Computed values

## Si, pair made of Fe at an interstitial site and Ga at a substitutional site, charge +1, spin 2, about Cs symmetry, nucleus: Ga with 4 Si at 2.34 to 2.49 Å and 1 Fe at 2.43 Å, part of the defect, 2.43 Å from the atom with the most spin
DD-PBE0 on HSE06 geometries results
net spin on the atom (in its Voronoi cell): 0.095 electrons

## 4H-SiC, pair made of a vacancy on the C sublattice and a Si antisite on the C site, 4H polytype, charge +1, spin 1/2, on the quasi-cubic site of C and the quasi-cubic site of C, about C1 symmetry, nucleus: Si with 3 C at 1.85 to 1.89 Å, 3.2 Å from the atom with the most spin
DFT-HSE06 results
net spin on the atom (in its Voronoi cell): 0.171 electrons
net s spin on the atom (in its PAW sphere): 0.010 electrons
net p spin on the atom (in its PAW sphere): 0.053 electrons
net d spin on the atom (in its PAW sphere): 0.006 electrons